crystal  symmetry  system  theory  density of states within about 0.4 eV of the Fermi energy [states/eV per atom]
V₇Al  Cmmm  neutral vacancy on the vanadium sublattice (next to 2 Al and 6 V), cell size N_atoms = 32  LDA  1.284